Computed values

Task: estimate the HSE result for a S substitutional on O neighboring a C substitutional on O (S(O)–C(O)) in monoclinic HfO₂ in P2₁/c, #14 (charge state -1, total spin 1/2, O sites with CN = 4 (avg. O–Hf 2.20 Å) and CN = 3 (avg. 2.08 Å), point group ≈ C1) (remark: this charge is never the stable one).
Answer: total net spin on carbon atoms 0.50 electrons, total net spin on hafnium atoms 0.19 electrons, total net spin on oxygen atoms 0.10 electrons and total net spin on sulfur atoms 0.21 electrons

Task: estimate the HSE result for interstitial F neighboring a Sc substitutional on Si (Fᵢ–Sc(Si)) in 4H-SiC in P6₃mc, #186 (4H, quasi-cubic Si site, q = -1, S = 1/2, approx. C1 symmetry) (remark: this charge is never the stable one).
Answer: total net spin on carbon atoms 0.84 electrons, total net spin on fluorine atoms 0.02 electrons, total net spin on scandium atoms 0.10 electrons and total net spin on silicon atoms 0.04 electrons

Q: What does PBEsol on HSE06 geometries give for O on C's site next to O on C's site in C in Fd-3m (charge +1, spin 1/2, about Cs symmetry)?
A: The total net spin on carbon atoms is 0.89 electrons and the total net spin on oxygen atoms is 0.11 electrons.

Task: estimate the HSE result for a Nb substitutional on Zr neighboring a C substitutional on O (Nb(Zr)–C(O)) in monoclinic ZrO₂ (S = 1/2 center of charge 0 and roughly C1 symmetry, on the O site coordinated by 4 Zr at 2.21 Å on average) (remark: this charge is never the stable one).
Answer: total net spin on carbon atoms 0.70 electrons, total net spin on niobium atoms -0.01 electrons, total net spin on oxygen atoms 0.21 electrons and total net spin on zirconium atoms 0.11 electrons